Computed values

hexagonal Y₃Ir₂PdSn₃ [P-62m, no. 189] by r²SCAN → mean Bader atomic volume of yttrium 14.8 Å³, mean Bader atomic volume of iridium 27.8 Å³, mean Bader atomic volume of palladium 21.4 Å³, mean Bader atomic volume of tin 23.1 Å³
orthorhombic SrMg₂ [Imma, no. 74] by r²SCAN → mean Bader atomic volume of strontium 25.1 Å³, mean Bader atomic volume of magnesium 37.1 Å³
monoclinic K₂PuS₃ [C2/m, no. 12] by r2SCAN+rVV10 → mean Bader atomic volume of potassium 21.0 Å³, mean Bader atomic volume of plutonium 19.3 Å³, mean Bader atomic volume of sulfur 33.8 Å³
monoclinic CsIBr₄ [C2/c, no. 15] by r2SCAN+rVV10 → mean Bader atomic volume of cesium 38.4 Å³, mean Bader atomic volume of iodine 31.4 Å³, mean Bader atomic volume of bromine 38.5 Å³
triclinic C₁₄H₂₀CoN₈O₈ [P-1, no. 2] by r2SCAN+rVV10 → mean Bader atomic volume of cobalt 9.2 Å³, mean Bader atomic volume of carbon 9.6 Å³, mean Bader atomic volume of oxygen 16.7 Å³, mean Bader atomic volume of nitrogen 13.4 Å³, mean Bader atomic volume of hydrogen 3.7 Å³
triclinic Hg₃Bi₄Sb₂ [P-1, no. 2] by r2SCAN+rVV10 → mean Bader atomic volume of mercury 29.0 Å³, mean Bader atomic volume of bismuth 31.8 Å³, mean Bader atomic volume of antimony 30.9 Å³
monoclinic Ce₂Tc₂Si₂C [C2/m, no. 12] by r²SCAN → mean Bader atomic volume of cerium 20.4 Å³, mean Bader atomic volume of technetium 18.6 Å³, mean Bader atomic volume of silicon 19.1 Å³, mean Bader atomic volume of carbon 12.6 Å³
cubic LaAu₂Sn [Fm-3m, no. 225] by r²SCAN → mean Bader atomic volume of lanthanum 20.2 Å³, mean Bader atomic volume of gold 25.3 Å³, mean Bader atomic volume of tin 23.5 Å³
tetragonal La₂YMgCo [P4/mmm, no. 123] by r²SCAN → mean Bader atomic volume of lanthanum 29.7 Å³, mean Bader atomic volume of yttrium 24.5 Å³, mean Bader atomic volume of magnesium 42.1 Å³, mean Bader atomic volume of cobalt 24.8 Å³
rhombohedral AgSn₂Sb [R-3m, no. 166] by r2SCAN+rVV10 → mean Bader atomic volume of silver 22.6 Å³, mean Bader atomic volume of tin 24.9 Å³, mean Bader atomic volume of antimony 30.5 Å³
orthorhombic CoNi₅Zn₆ [Cmmm, no. 65] by r²SCAN → mean Bader atomic volume of cobalt 11.9 Å³, mean Bader atomic volume of nickel 12.1 Å³, mean Bader atomic volume of zinc 11.2 Å³
monoclinic Ba₃Ag₄Au₂ [C2/m, no. 12] by r²SCAN → mean Bader atomic volume of barium 28.0 Å³, mean Bader atomic volume of silver 28.4 Å³, mean Bader atomic volume of gold 32.6 Å³
cubic LaYPdAg [F-43m, no. 216] by r²SCAN → mean Bader atomic volume of lanthanum 22.6 Å³, mean Bader atomic volume of yttrium 17.4 Å³, mean Bader atomic volume of palladium 29.9 Å³, mean Bader atomic volume of silver 27.9 Å³
rhombohedral Sc₂Au₄ZnSn [R-3m, no. 166] by r²SCAN → mean Bader atomic volume of scandium 10.6 Å³, mean Bader atomic volume of gold 23.3 Å³, mean Bader atomic volume of zinc 12.6 Å³, mean Bader atomic volume of tin 20.6 Å³
orthorhombic Cs₂Ga₂P₂S₉ [Pmn2₁, no. 31] by r2SCAN+rVV10 → mean Bader atomic volume of cesium 38.1 Å³, mean Bader atomic volume of gallium 12.5 Å³, mean Bader atomic volume of phosphorus 10.2 Å³, mean Bader atomic volume of sulfur 32.6 Å³
rhombohedral RbIn(SeO₄)₂ [R-3, no. 148] by r²SCAN → mean Bader atomic volume of rubidium 27.6 Å³, mean Bader atomic volume of indium 11.4 Å³, mean Bader atomic volume of selenium 8.4 Å³, mean Bader atomic volume of oxygen 16.7 Å³
orthorhombic LiAgCu₂O₂ [Ibam, no. 72] by r²SCAN → mean Bader atomic volume of lithium 3.0 Å³, mean Bader atomic volume of silver 17.2 Å³, mean Bader atomic volume of copper 13.6 Å³, mean Bader atomic volume of oxygen 12.4 Å³
Ni4AuZn3 [Pmma] by r²SCAN → mean Bader atomic volume of nickel 11.6 Å³, mean Bader atomic volume of gold 17.7 Å³, mean Bader atomic volume of zinc 11.2 Å³
monoclinic C₁₄H₁₂CuN₆NiO₂ [C2/c, no. 15] by r2SCAN+rVV10 → mean Bader atomic volume of copper 9.6 Å³, mean Bader atomic volume of nickel 12.8 Å³, mean Bader atomic volume of carbon 10.4 Å³, mean Bader atomic volume of oxygen 17.9 Å³, mean Bader atomic volume of nitrogen 17.5 Å³, mean Bader atomic volume of hydrogen 4.3 Å³
triclinic Co(C₄H₆N₈)(N₃)₂ [P-1, no. 2] by r2SCAN+rVV10 → mean Bader atomic volume of cobalt 9.2 Å³, mean Bader atomic volume of carbon 8.1 Å³, mean Bader atomic volume of nitrogen 12.6 Å³, mean Bader atomic volume of hydrogen 5.0 Å³
rhombohedral Mg₂GaVO₆ [R3, no. 146] by r²SCAN → mean Bader atomic volume of magnesium 4.6 Å³, mean Bader atomic volume of gallium 7.9 Å³, mean Bader atomic volume of vanadium 6.4 Å³, mean Bader atomic volume of oxygen 12.7 Å³
tetragonal Ti₂RuB₂ [P4/mbm, no. 127] by r²SCAN → mean Bader atomic volume of titanium 8.5 Å³, mean Bader atomic volume of ruthenium 16.7 Å³, mean Bader atomic volume of boron 10.4 Å³
monoclinic YBiO₂S [P2₁/m, no. 11] by r²SCAN → mean Bader atomic volume of yttrium 13.3 Å³, mean Bader atomic volume of bismuth 20.7 Å³, mean Bader atomic volume of oxygen 13.4 Å³, mean Bader atomic volume of sulfur 31.2 Å³
tetragonal LaPd₁₂Bi₃ [P4/mmm, no. 123] by r²SCAN → mean Bader atomic volume of lanthanum 17.9 Å³, mean Bader atomic volume of palladium 17.2 Å³, mean Bader atomic volume of bismuth 19.0 Å³